cubic Os2KO6 in #227 by DFT (r2SCAN) -> shortest Os–O distance 1.91 angstrom, shortest K–O distance 3.11 angstrom
monoclinic Ti6CP2 in #12 by DFT (r2SCAN) -> reflectance at a wavelength of 450 nm 47 %, reflectance at a wavelength of 550 nm 51 %, reflectance at a wavelength of 633 nm 52 %, reflectance at a wavelength of 650 nm 52 %
LaPt9In2 in R-3m by DFT (r2SCAN) -> unscreened Drude ħω_p 2.91 eV, lowest bare plasma energy over all polarisations 2.55 eV, energy of the lowest plasmon mode 12.25 eV, negative of the ratio of the real to the imaginary part of the permittivity at 633 nm 0.22, solar absorptance of an opaque sample 36 %, light transmittance τv of a 10 nm layer 16 %
Gd2HfO5 in Pnma by DFT (r2SCAN) -> Gd-projected spin moment magnitude from a calculation with spin-orbit coupling 6.84 μ_B
triclinic Nb2Te4O13 in #2 by hybrid DFT (HSE06) -> calculated Eg 3.86 eV
orthorhombic IrRhV2 in #38 by DFT (r2SCAN) -> orbital-resolved DOS at EF for V 3d (eV⁻¹ per V atom) 0.55, orbital-resolved DOS at EF for Rh 4d (eV⁻¹ per Rh atom) 0.14, orbital-resolved DOS at EF for Ir 5d (eV⁻¹ per Ir atom) 0.13
orthorhombic CoY6Te2 in #38 by r2SCAN+rVV10 -> electric field gradient Vzz at Co 5.03 ×10²¹ V/m², EFG asymmetry (Co) 0.75, absolute value of the nuclear quadrupole coupling constant of cobalt 51.1 MHz, highest nuclear quadrupole resonance frequency of cobalt 10.3 MHz, electric field gradient Vzz at Te -9.96 ×10²¹ V/m², EFG asymmetry (Te) 0.25
monoclinic NaKCs2H4 in #10 by hybrid DFT (HSE06) -> calculated Eg 3.18 eV
rhombohedral Cd2P2Se6 in #148 by hybrid DFT (HSE06) -> calculated Eg 2.14 eV [measured: band gap = 2.28 eV (rhombohedral)]
tetragonal Zn9Ni2Ca in #141 by DFT (r2SCAN) -> N(EF) 0.57 per eV per atom
cubic IrCo2Si in #216 by DFT (r2SCAN) -> mean Bader basin volume V_Bader of Co 9.9 Å3, mean Bader basin volume V_Bader of Ir 18.1 Å3, mean Bader basin volume V_Bader of Si 9.7 Å3
rhombohedral Sr2Ba5 in #166 by DFT (r2SCAN) -> total magnetic moment per atom 0.00 μB/atom
monoclinic PuTl2KCl6 in #14 by r2SCAN+U -> saturation magnetisation μ_0M_s 0.18 T
monoclinic Fe2NiCl8 in #12 by hybrid DFT (HSE06) -> highest Fe on-site moment magnitude within atom-centered spheres 3.89 μ_B, highest Ni on-site moment magnitude within atom-centered spheres 1.66 μ_B, highest Cl on-site moment magnitude within atom-centered spheres 0.20 μ_B
ε-Fe2N by DFT (r2SCAN) -> L* 76, CIE a* 0.00, CIELAB yellow-blue coordinate b* 2, metric chroma C*ab 2
tetragonal RuAcPN in #129 by DFT (r2SCAN) -> real relative permittivity (n² − k²) at 633 nm 8.0, imaginary part of the dielectric constant at a wavelength of 633 nm 5.8